GGA-PBEsol gives the (110) surface of Ta3Nb4Rh (space group P4/mmm) (9.2 Å film) a surface energy of 2.5 J m-2. PET-MAD-S 1.6 (machine-learned potential) predicts that the (010) surface of Zn5SeTe4 (space group Cm) (6.4 Å film) has a surface energy of 0.4 J m-2. GGA-PBEsol gives the (100) surface of Ni2HfGe2 (space group I4/mmm) (7.6 Å film) a surface energy of 2.1 J m-2. WC gives PbCuAsO₄ (010) (space group P1̄) (film 11.4 angstroms in thickness) (remark: doubtful: it includes the strain energy of another functional's geometry) a surface energy of 0.4 J m-2. r2SCAN+SOC gives ZnBaP (010) (space group C2/m) (film 12.5 angstroms in thickness) a surface energy of 0.7 J m-2. PET-OMat-S (machine-learned potential) gives the (0001) surface of MgIn2As2 (space group P63/mmc) (8.6 Å film) a surface energy of 0.5 J m-2. r²SCAN predicts that W₃Ta (010) (space group Immm) (film 9.0 angstroms in thickness) has a surface energy of 3.3 J m-2. r2SCAN+rVV10 predicts that NbSi (001) (space group P2₁3) (film 10.0 angstroms in thickness) has a surface energy of 2.2 J m-2. vdW-DF3-opt1 predicts that WZrGe (001) (space group Pnma) (film 12.4 angstroms in thickness) (remark: doubtful: it includes the strain energy of another functional's geometry) has a surface energy of 2.4 J m-2. r²SCAN predicts that the (110) surface of NiAlS2 (space group I-42d) (7.3 Å film) (remark: doubtful: it includes the strain energy of another functional's geometry) has a surface energy of 0.5 J m-2. HSE gives Zn₄Ag₃Pt (110) (space group P4/mmm) (film 10.2 angstroms in thickness) (remark: doubtful: it includes the strain energy of another functional's geometry) a surface energy of 1.1 J m-2. r²SCAN gives the (11-20) surface of Co5NiCu (space group R3m) (4.9 Å film) a surface energy of 2.5 J m-2.